First-principles data

With HSE12, we obtain for a Zr-on-Sc substitution in Ga3RhSc3Si2 (space group P31m) (1 in 9) a density of states within about 0.4 eV of the Fermi energy of 0.233 states/eV per atom.